Calculated properties

Sb<sub>4</sub>O<sub>5</sub>Br<sub>2</sub> in P2<sub>1</sub>/c was studied in r²SCAN+rVV10, where its shear modulus G equals 19 GPa and its Young's modulus (Y) equals 48 GPa.

NiZnAl<sub>4</sub> in P4/mcc was studied in r2SCAN meta-GGA, where its shear modulus G equals 27 GPa and its Young's modulus (Y) equals 75 GPa.

BaSb<sub>2</sub>B<sub>2</sub>O<sub>7</sub> in R32 was studied in r2SCAN meta-GGA, where its shear modulus G equals 36 GPa and its Young's modulus (Y) equals 94 GPa.

Within r2SCAN meta-GGA, Sr2ZnS3 in Pnma is found to have a shear modulus G of 32 GPa and a Young's modulus (Y) of 79 GPa.

Ti<sub>2</sub>AlGe<sub>3</sub> in Amm2 was studied in r²SCAN+rVV10, where its shear modulus G equals 91 GPa and its Young's modulus (Y) equals 219 GPa.

Within r2SCAN meta-GGA, Y<sub>4</sub>C<sub>7</sub> in P2<sub>1</sub>/c is found to have a shear modulus G of 66 GPa and a Young's modulus (Y) of 167 GPa.

TaRu<sub>3</sub> in Pm-3m was studied in r2SCAN meta-GGA, where its shear modulus G equals 137 GPa and its Young's modulus (Y) equals 358 GPa.

Ca<sub>3</sub>TeSe<sub>2</sub> in Immm was studied in r²SCAN+rVV10, where its shear modulus G equals 33 GPa and its Young's modulus (Y) equals 81 GPa.

Within r2SCAN meta-GGA, SrLaMgTaO6 in P21 is found to have a shear modulus G of 84 GPa and a Young's modulus (Y) of 212 GPa.

YGeTe4 in Cmc21 was studied in r²SCAN+rVV10, where its shear modulus G equals 13 GPa and its Young's modulus (Y) equals 33 GPa.

Within r²SCAN+rVV10, Ga<sub>2</sub>GeSe in P-4m2 is found to have a shear modulus G of 37 GPa and a Young's modulus (Y) of 94 GPa.

Within r2SCAN meta-GGA, Au<sub>2</sub>HfIn in Fm-3m is found to have a shear modulus G of 27 GPa and a Young's modulus (Y) of 77 GPa.